Calculated properties

the gas-phase dissociation SiHFI → SiHI + F was studied in ωB97M-V//ωB97X-D3(BJ) (remark: not checked against measurements), where its D_0 equals 4.93 eV.
Within ωB97X-D3(BJ), gaseous IrFCl2 (name: dichlorofluoroiridium) is found to have a harmonic wavenumber of normal mode 1 of 6 in order of increasing frequency of 111 cm⁻¹, a harmonic wavenumber of normal mode 2 of 6 in order of increasing frequency of 144 cm⁻¹, a harmonic wavenumber of normal mode 3 of 6 in order of increasing frequency of 166 cm⁻¹, a harmonic wavenumber of normal mode 4 of 6 in order of increasing frequency of 425 cm⁻¹, a harmonic wavenumber of normal mode 5 of 6 in order of increasing frequency of 433 cm⁻¹ and a harmonic wavenumber of normal mode 6 of 6 in order of increasing frequency of 674 cm⁻¹.
Within transition-state theory on optB88-vdW//r2SCAN+rVV10, MoF6 adsorbed on a full inhibitor layer of aniline (bound by aniline → C6H6N* + ½ H2; 2.0 per nm²) on clean W(110) surface (10 Pa gas pressure, 1.48 nm² cell) (remark: not checked against measurements; with estimated vibrations) is found to have a log10 θ<sub>eq</sub> of the intact molecule at 400 °C, neglecting reactions of 0.0.
Within PBE0-D3(BJ)//ωB97X-D3(BJ), the gas-phase dissociative electron attachment e⁻ + SiH3CH2SiH2Me → SiH3CH2SiH2 + CH3⁻ (parent molecule: 1,3-disilabutane) (remark: not checked against measurements) is found to have a 0 K thermochemical threshold energy of 3.73 eV.
Within HSE06+rVV10 on r2SCAN+rVV10 geometries, one Na atom on free-standing monolayer 1H-MoS<sub>2</sub> with O substituting both S atoms of one column (remark: the same calculation in r2SCAN+rVV10 missed its lab check) is found to have a binding strength at the deepest site, measured from the isolated atom (positive if bound) of 1.90 eV, a transition-state energy relative to the isolated atom, for passage through the sheet of 4.92 eV, an energy of the lowest-energy site referenced to the adatom on the pristine sheet of -0.44 eV and a transition-state energy for passing through the sheet, relative to an adatom on the pristine sheet of 6.38 eV.
An Ir<sub>Si</sub> center in α-quartz SiO<sub>2</sub> in P3<sub>2</sub>21, #154 (net spin moment: 2 μB for charge -3, 1 μB for charge -4) was studied in DFT (r2SCAN) (remark: the spin is unsure; an unsure charge correction; such values missed their lab check), where its full width at half maximum of the emission band at 0 K for hole capture at charge -4 equals 0.58 eV.
An O atom (bonded to 3 Ga; 2.99 Å from the defect) at an O vacancy holding one H (charge +1; as H on metal; the missing O was bonded to 3 Ga; nearest metals Ga at 1.8 Å, Ga at 2.0 Å, Ga at 2.0 Å, Zn at 3.2 Å and Ga at 3.4 Å) in amorphous GaZnO_x (Ga/Zn = 5/1) was studied in DFT (r2SCAN) (remark: such values missed their lab check; a learned potential made the glass; includes a lasting rearrangement of the glass), where its electric quadrupole coupling constant C_Q of the O-17 nucleus equals 2.73 MHz and its quadrupolar asymmetry equals 0.61.
Within hybrid DFT (HSE06), Mg on Al's site next to interstitial H in theta-Al2O3 in C2/m (in its lowest form at each charge) (remark: the supercell may bias an open shell's anisotropy; not checked against measurements) is found to have a rate of change of the formation energy with equibiaxial tensile strain in (001), charge +1, Fermi level at the top of the valence band of -182 meV/% and a formation energy change per unit tensile strain under [100] uniaxial stress, q = +1, E<sub>F</sub> at the valence band maximum of -65 meV/%.
a free-standing HfO<sub>2</sub> slab (parent phase: tetragonal P42/nmc, orientation: (101), cation layers: 5) (4 adsorbed HF per face per 45 Å² surface unit cell, indices based on a 3.6 × 3.6 × 5.2 Å unit cell) was studied in r2SCAN+rVV10 (remark: not checked against measurements), where its polymorph energy of the bulk from which the slab was cut, measured from the monoclinic (P21/c) bulk equals 127.8 meV per cation.
Within PBE0-D3(BJ), gaseous [MgH2]2 is found to have a shortest Mg–H bond distance between the central atom and a ligand of 1.698 Å, an upper end of the range of central Mg to ligand H distances of 1.881 Å, an intrinsic atomic orbital (IAO) charge of the central Mg atom of 1.32 e, a net Bader charge on the Mg center of 1.59 e and a M···M distance (M = central atom) of 2.776 Å.
Within LDA on r2SCAN+rVV10 geometries, a free-standing Hf<sub>0.5</sub>Zr<sub>0.5</sub>O<sub>2</sub> slab (parent phase: tetragonal P42/nmc, orientation: (100), cation layers: 8) (3.6 × 3.6 × 5.2 Å cell setting, Hf/Zr ordered in alternate layers, 3 O removed per 37 Å² of each surface and 2 F added per atom removed) (remark: not checked against measurements; it may have no barrier to the lower form; only metastable) is found to have a surface energy γ (mean of both faces, relative to the crystal and free HF and H2O at 0 K) of -0.83 J/m2, a ΔE vs. bulk m-phase (P21/c) and free HF and H<sub>2</sub>O at 0 K of -154.8 meV per cation and a magnitude of the vacuum-level offset between the two faces of 0.60 eV.
Within ωB97M(2)//PBE0-D3(BJ), the gas-phase reaction Al(CH3CH(CH3)O)I2 → AlI2 + CH3CH(CH3)O (remark: not checked against measurements) is found to have a Δ<sub>r</sub>H(298 K) of 467.6 kJ mol⁻¹.
An In atom (bonded to 5 O; 3.94 Å from the defect) at interstitial H (charge -1; as H on metal; nearest metals In at 1.8 Å, In at 2.0 Å, In at 2.5 Å, In at 3.3 Å and In at 3.7 Å) in glassy In<sub>2</sub>O<sub>3</sub> was studied in DFT (r2SCAN) (remark: such values missed their lab check, which had only other elements; a learned potential made the glass; usually not the lowest form at this charge; the sign means little, as η is near 1), where its C_Q(¹¹⁵In) equals 172 MHz and its quadrupolar asymmetry equals 0.99.
Within r2SCAN with half a core hole, an O atom (neighbours Ga at 1.82 Å (which has 4 O), Zn at 1.89 Å (3 O), In at 2.17 Å (6 O)) in glassy InGaZnO<sub>4</sub> (undefected host, quenched structure no. 3, broadening width 1 eV, energies corrected to reproduce the experimental peak in ZnO) (remark: such values missed their lab check; a learned potential made the glass) is found to have an O K-edge XANES onset energy at σ = 0.25 Mb of 532.30 eV, a normalized first moment of the O K-edge XAS spectrum over 528–548 eV of 538.90 eV, an O K-edge NEXAFS peak position (1st of 3) of 534.8 eV, an absorption peak position E<sub>peak</sub> at the O K edge (peak 2 of 3) of 538.0 eV and an energy position of peak 3 of 3 in the O K-edge absorption spectrum of 544.4 eV.
Within r2SCAN + SOC, δ-Ga<sub>3</sub>Ni<sub>5</sub> (r2SCAN-relaxed structure, c < a < b) is found to have a ρ₀λ product along a (constant mean free path approximation) of 11.1 ×10⁻¹⁶ Ω m², a ρ₀λ product along b (constant mean free path approximation) of 16.5 ×10⁻¹⁶ Ω m², a product of bulk resistivity and electron mean free path for current along c, with constant mean free path of 12.6 ×10⁻¹⁶ Ω m² and a ρλ product (constant mean free path, from the direction-averaged conductivity) of 13.0 ×10⁻¹⁶ Ω m².
Within RPBE//rev-vdW-DF2, the reaction Ti(cyclo[CCHCHCHCH])(CH3)2(Cp)* → Ti(CH3)2(Cp)* + cyclo[CCHCHCHCH]* on N/Ti-terminated TiN(100) (remark: this method puts whole depositions too far uphill) is found to have an energy change of the surface reaction, each species adsorbed on its own of -0.13 eV.
Within RPBE//rev-vdW-DF2, CH<sub>3</sub>C(CH<sub>2</sub>)OH on the mixed nickel/silicon-terminated NiSi (111) surface (remark: the same calculation in rev-vdW-DF2 missed its lab check on binding energies) is found to have a ΔG<sub>ads</sub> (harmonic approximation, 200 °C, 10 Pa) of 0.75 eV, a ΔG<sub>ads</sub> (harmonic approximation, 300 °C, 10 Pa) of 1.04 eV and a ΔG<sub>ads</sub> (harmonic approximation, 400 °C, 10 Pa) of 1.33 eV.
a free-standing (100) film of 6 cation layers cut from β (C2/m) Ga2O3 (indexed on a 12.2 × 3.0 × 5.8 Å cell, 2×1 cell, with 2 H2O taken up on each face per 35 Å² cell) was studied in PBEsol on r2SCAN+rVV10 geometries (remark: not checked against measurements), where its energy relative to the bulk β (C2/m) phase and free H2O at 0 K equals -6.1 meV per cation.
The initial uptake of tetrakis(dimethylamido)hafnium after the inhibitor bis(dimethylamino)dimethylsilane (100 Pa; a full layer wherever it stays) on bare W(110) surface versus a methylated amorphous SiO<sub>2</sub> surface used to model SiOCH, with 2.8 Si-CH<sub>3</sub> and 1.4 OH per nm² (10 Pa precursor partial pressure) was studied in transition-state theory on rev-vdW-DF2//r2SCAN+rVV10 (no better than guessing on published processes) (remark: this method missed its lab check on sticking probabilities; first steps on ideal surfaces, not a film's selectivity; one patch of a glass that a learned potential made; the slab may have a lower form; this approach missed its lab check on selectivity; uptake on SiOCH is rough; uptake on W(110) may be too high), where its log10 of the uptake rate ratio of W(110) to SiOCH at 150 °C equals -13.7, its log10 of the uptake rate ratio of W(110) to SiOCH at 250 °C equals -11.4 and its log10 of the uptake rate ratio of W(110) to SiOCH at 350 °C equals -9.8.
an adatom of S on the S face on free-standing monolayer WSSe (Janus 2H) was studied in r2SCAN+rVV10, where its charge state with the lowest formation energy at midgap E<sub>F</sub> equals 0.00 e.
Within DFT-LDA, wurtzite Al0.83Sc0.17N with Lu on 2.08% of the cation sites (stress-free, one quasi-random Al39Sc8LuN48 cell) (remark: the same calculation in r2SCAN+rVV10 missed its lab check) is found to have a k_t² of 14.6 %.
Within ωB97M-V//r2SCAN+rVV10, the reaction Sn(tfac)2* + Htfac(g) → Sn(tfac)3* + H* (on O) (tfac = trifluoroacetylacetonate) at a top Sn atom (originally bonded to 5 O) on clean rutile SnO<sub>2</sub>(110) surface (periodic surface cell, 1.29 nm² in area) (remark: not checked against measurements; a state may be metastable; crowded by its periodic images; sensitive to the slab's thickness) is found to have a reaction energy of the ligand's uptake of -1.08 eV.
a single F-for-O substitution in an amorphous oxide with cation composition In:Ga:Zn = 1:2:1 (O site with bonds to Ga (1.82, 1.90 Å) and In (2.20 Å) before defect formation, ε<sub>F</sub> at the CBM, μ = ½E(F<sub>2</sub>) and ½E(O<sub>2</sub>)) was studied in DFT (r2SCAN) (remark: a learned potential made the glass; not checked against measurements; one site in one model; the ion has left its site, so it's more like an interstitial near a neutral vacancy), where its E<sub>form</sub>, charge state -1 equals 0.79 eV.
The etch step (*Ge)(*Si)(*SiCl)SiCl + HCl(g) → (*Ge)(*Si)SiCl2 + *SiHCl (HCl breaking the Si-Si dimer bond; Ge in place of one of the site's Si neighbours) on Si(100)-(2×1), with one Cl on each dimer atom (1.18 nm² cell) was studied in HSE06-D3(BJ)//r2SCAN+rVV10 (remark: not checked against measurements), where its initial-state adsorption energy E<sub>ads</sub> (negative values indicate binding) equals -0.17 eV and its energy of reaction, separated reactants to product equals -0.12 eV.
Within optB88-vdW//rev-vdW-DF2, the elementary step NH<sub>3</sub>* → NH<sub>2</sub>* + H* on O-covered Mo(110) with 10.7 preadsorbed O atoms per nm² (slab area 1.12 × 10⁻¹⁴ cm² per cell) (remark: the same calculation in rev-vdW-DF2 missed its lab check on clean surfaces' barriers; the layer rearranges into a lower form than its reference; the layer has a lower arrangement that the search missed; the barrier may be too high, as the path starts above the reactants' lowest state) is found to have a reverse reaction barrier with respect to separately adsorbed products of 1.49 eV.
the separation of gas-phase Rh(OAc) into neutral Rh and OAc fragments was studied in CCSD(T)//ωB97X-D3(BJ) (remark: not checked against measurements; a ground state's spin is unsure; an atom's spin-orbit lowering may be too small), where its D_0 equals 3.66 eV.
Within PBE0-D3(BJ)//ωB97X-D3(BJ), the unimolecular decomposition of TiOF<sub>2</sub>(g) to TiOF(g) and F(g) (remark: not checked against measurements) is found to have a D_0 of 6.19 eV.
Ru(CH<sub>3</sub>C(O)CHC(CH<sub>2</sub>)O)/Ru(10-15) was studied in optB88-vdW//rev-vdW-DF2 (remark: the same calculation in rev-vdW-DF2 missed its lab check), where its formation energy relative to Ru(s), CH<sub>4</sub>(g), H<sub>2</sub>O(g) and H<sub>2</sub>(g) equals 3.23 eV.
the gas-phase reaction of RhCl(CO) with HI giving the oxidative-addition product RhHClI(CO) was studied in r2SCAN-D4//ωB97X-D3(BJ) (remark: the same calculation in ωB97M-V missed its lab check on transition metals' reaction enthalpies), where its Δ<sub>r</sub>H(298 K) equals -173.8 kJ mol⁻¹.
the aqueous equilibrium [Sc(OH)3(H2O)3] ⇌ [Sc(OH)4(H2O)2]⁻ + H⁺ was studied in r2SCAN-D4/SMD//B3LYP-D4 with 12 explicit outer waters (remark: the same calculation in ωB97M-V/SMD missed its lab check; the method's mean absolute error on like measurements is 2.6 log units), where its pKa (25 °C) equals 8.2.
1H-TaS<sub>2</sub> monolayer, free-standing, with one top-side S point vacancy and one W atom (TS for passing through the sheet) was studied in rev-vdW-DF2, where its z − z<sub>mid</sub>, with z<sub>mid</sub> the mid-plane of the sheet equals -0.90 Å, its net atomic charge of W from Bader analysis equals 0.88 e, its m<sub>Hirshfeld</sub>(W) equals 0.00 μ_B, its spin moment of the whole cell (N↑ − N↓) equals 0 μ_B, its distance of closest approach between W and S atoms equals 2.35 Å and its distance of closest approach between W and Ta atoms equals 2.67 Å.
an isolated He⁰–Ne⁰ atom pair (lowest-lying state found, unrestricted orbitals) was studied in scalar-relativistic r2SCAN, where its number of excess majority-spin electrons at a distance of 2 Å equals 0.00, its number of excess majority-spin electrons at a distance of 2.2 Å equals 0.00 and its number of excess majority-spin electrons at a distance of 2.4 Å equals 0.00.